Calculated properties

[PBEsol] Al6Cu2Ru [P-3m1, no. 164]: E_form = -0.21 eV atom⁻¹
[PET-OMat-S (machine-learned potential)] GeIr2Pd2Si3 [Pm, no. 6]: E_form = -0.57 eV atom⁻¹
[RPBE] MgO4Zn3 [P3m1, no. 156] (remark: doubtful: it includes the strain energy of another functional's geometry): E_form = -1.68 eV atom⁻¹
[BLYP] Mo2GeSi3 [Amm2]: E_form = -0.02 eV atom⁻¹
[TPSS] FeMnO6SbSr [R3, no. 146] (remark: doubtful: it includes the strain energy of another functional's geometry): E_form = -1.73 eV atom⁻¹
[PET-OMat-S (machine-learned potential)] Cl2MgP2Ti2 [Cm, no. 8]: E_form = -1.03 eV atom⁻¹
[MACE-MPA-0+D3(BJ) (machine-learned potential)] Al4HfO10Ti [Amm2, no. 38]: E_form = -3.30 eV atom⁻¹
[PBE] GeNa2O4Zn [Pmm2, no. 25]: E_form = -1.42 eV atom⁻¹
[PBE] LuMgO4Y [I4mm, no. 107]: E_form = -3.02 eV atom⁻¹
[PBEsol] As5Nb3Ta2 [C2/m, no. 12]: E_form = -0.27 eV atom⁻¹
[PBE+U] BaNi2O7Si2 [Cmcm, no. 63]: E_form = -2.63 eV atom⁻¹
[PET-OMat-S (machine-learned potential)] InGaPSb [P3m1]: E_form = -0.13 eV atom⁻¹